Simulation summary

| Crystal | Case | Method | Remark | Quadrupole coupling C_Q of ¹⁷O [MHz] | Field-gradient asymmetry η |
|---|---|---|---|---|---|
| amorphous InGaZnO4 with a low mass density of 4.75 g cm⁻³ | O atom (bonded to 1 In, 1 Ga and 1 Zn; 3.81 Å from the defect) at interstitial H (charge -1; as a hydroxyl; nearest metals Ga at 2.4 Å, Zn at 2.7 Å, In at 2.7 Å, In at 2.9 Å and Ga at 2.9 Å) | r2SCAN | such values missed their lab check; a learned potential made the glass; it may ionize in a larger cell; metals trap two of the electrons, and in HSE06 such forms are almost never as stable as charge +1 | 5.19 | 0.35 |